monoclinic ZrGeSi2O8 [C2/m], +2.4% biaxial strain in the (001) plane by r2SCAN -> longest distance from Ge to its first shell of neighbours 1.948 Å, strain normal to the (001) plane -2.340 %
monoclinic ordered CoGe0.25Si0.75 [P2_1], +1.5% uniaxial strain along [001] by PBEsol -> longest distance from Ge to its first shell of neighbours 2.833 Å, mean transverse strain -0.410 %
monoclinic ordered Ge0.5Si2.5N4 [Pm], -1% biaxial strain in the (001) plane by PBEsol -> longest distance from Ge to its first shell of neighbours 1.828 Å, strain normal to the (001) plane 0.747 %
monoclinic WGeSi [Pm], -2% biaxial strain in the (001) plane by PBE -> longest distance from Ge to its first shell of neighbours 2.765 Å, strain normal to the (001) plane 0.827 %
monoclinic ordered Sn0.5Ge0.5 [Cm], +1% biaxial strain in the (001) plane by PBE -> longest distance from Ge to its first shell of neighbours 3.296 Å, strain normal to the (001) plane -0.929 %
ZrPt3Si3Ge [Pm], at 8 GPa by PBEsol -> longest distance from Ge to its first shell of neighbours 2.764 Å, change in volume -4.702 %
monoclinic ordered Sn0.25Ge0.75Te [Cm], -0.5% biaxial strain in the (001) plane by r2SCAN -> longest distance from Ge to its first shell of neighbours 3.328 Å
monoclinic ordered Sn0.2Ge0.4Si0.4 [Cm], +0.5% biaxial strain in the (001) plane by r2SCAN -> longest distance from Ge to its first shell of neighbours 2.639 Å, strain normal to the (001) plane -0.312 %
orthorhombic CrGe2S3 [Immm], +1.2% uniaxial strain along [001] by PBEsol -> longest distance from Ge to its first shell of neighbours 2.740 Å, mean transverse strain -0.388 %
monoclinic TiVSiGe [Pm], -1.6% biaxial strain in the (010) plane by PBEsol -> longest distance from Ge to its first shell of neighbours 2.881 Å, strain normal to the (010) plane 1.968 %
orthorhombic PtNiGe2 [Pmn2_1], -0.5% biaxial strain in the (001) plane by r2SCAN -> longest distance from Ge to its first shell of neighbours 2.609 Å, strain normal to the (001) plane 0.624 %
orthorhombic ordered Sn0.25Ge0.25Si0.5O2 [Pmmm], +1% uniaxial strain along [010] by PBEsol -> longest distance from Ge to its first shell of neighbours 1.979 Å, mean transverse strain -0.161 %
monoclinic ordered Ge0.25Si0.75 [P2_1/m], at 4.5 GPa by PBE -> longest distance from Ge to its first shell of neighbours 2.403 Å, change in volume -4.806 %
orthorhombic ordered Ge0.375Si0.625 [Amm2] by r2SCAN -> longest distance from Ge to its first shell of neighbours 2.406 Å
PtNi3GeSi3 [Pm], -1.5% uniaxial strain along [001] by PBE -> longest distance from Ge to its first shell of neighbours 2.514 Å, mean transverse strain 0.494 %
monoclinic Ge5Sn [P2/m], -1.2% biaxial strain in the (001) plane by PBEsol -> longest distance from Ge to its first shell of neighbours 2.610 Å, strain normal to the (001) plane 0.663 %